Compound & Symmetry & Case & Method & Remark & Result \\
\hline
monoclinic ZrO2 & P21/c & Si on Zr's site next to a vacancy of O, in its lowest form at each charge & r2SCAN meta-GGA & not checked against measurements & lowest principal value of the elastic dipole (positive if it expands the crystal) (charge +2, Fermi level at the valence band top) -15.7 eV; middle principal value of the elastic dipole (positive if it expands the crystal) (charge +2, Fermi level at the valence band top) -5.9 eV; highest principal value of the elastic dipole (positive if it expands the crystal) (charge +2, Fermi level at the valence band top) 10.0 eV \\
monolayer MoS2 & - & etch step Cl2(g) → Cl (held as an anion, near the surface but with no covalent bond to it) + Cl (on 1 S) (Cl2 breaking its Cl-Cl bond), in-plane supercell area: 1.40 nm2 & HSE06-D3(BJ)//r2SCAN+rVV10 & not checked against measurements & adsorption energy before reaction (negative if bound) -0.30 eV; reaction energy (from the separated reactants to the product) 0.98 eV \\